Calculated properties

[GLLB-SC] HfZrO2Se2 [Pmm2, No. 25]: theoretical band gap = 2.03 eV